DFT results

AgZn14Al (space group Amm2, no. 38) | r²SCAN | mean atomic volume 14.8 Å³ per atom
Ca2Ag3InGe4 (space group P-4m2, no. 115) | r²SCAN | mean atomic volume 21.3 Å³ per atom